First-principles data

[r²SCAN] SiC in P-4m2: D(E) averaged from about 0.2 eV below to about 0.2 eV above E_F = 0.233 states/eV per atom